DFT results

CH3-terminated amorphous SiO2 (4.1 Si-CH3 nm⁻²), Cl atom (bonded to Ta; Cl-Ta 2.31 Å; one of 4 alike) of intact adsorbed TaCl5, adsorbate coverage of 0.69 per nm² | HSE06 ΔSCF on r²SCAN+rVV10 geometries (remark: not checked against measurements; one small patch, and a learned potential made the glass) | core-level Cl 2p3/2 binding-energy shift (relative to Cl bonded to Ta in gaseous TaCl5, 2.27 Å from its heavy neighbour): -2.13 eV